Computed values

Formula & System & Theory & Remark & Result \\
\hline
H-covered Ge(001)-2×1, with its top layer of Si & reaction H* + H* → H2(g) (recombinative desorption; both atoms leave one Si atom) with both atoms from the first of two neighbouring top atoms that aren't dimerised (SiH-H and SiH-H), 2.56 nm² cell & r²SCAN+rVV10 & the saddle covers only part of the step & H-H distance at the transition state (a bond that the reaction forms) 1.03 Å; Si-H distance at the transition state (a bond that the reaction breaks, shorter of two) 1.58 Å; Si-H distance at the transition state (a bond that the reaction breaks, longer of two) 1.67 Å; lower bound on the transition state's imaginary frequency 714 cm-1 \\
amorphous SiO$_{2}$ with a methylated surface, used as a model of SiOCH, having 2.8 Si-CH$_{3}$ and 1.4 OH per square nanometer & reaction O-H* + SiH3(nBu) → O-SiH2(nBu)* + H2 (SiH3(nBu) = butylsilane), 1.45 nm² cell & r²SCAN+rVV10 & one patch of a glass that a learned potential made; the slab may have a lower form & H-H distance at the transition state (a bond that the reaction forms) 1.17 Å; Si-O distance at the transition state (a bond that the reaction forms) 1.93 Å; O-H distance at the transition state (a bond that the reaction breaks) 1.10 Å; Si-H distance at the transition state (a bond that the reaction breaks) 1.70 Å; lower bound on the transition state's imaginary frequency 1020 cm-1; zero-point correction to the transition-state energy (relative to the separated reactants) -0.06 eV \\